Calculated properties

Fe4 Mg1 Nb1 (space group F-43m) by r2SCAN meta-GGA → formation energy per atom 0.0 eV atom⁻¹
AgZn7Ni8O16 (space group R-3m) by r2SCAN+U → formation energy per atom -1.3 eV atom⁻¹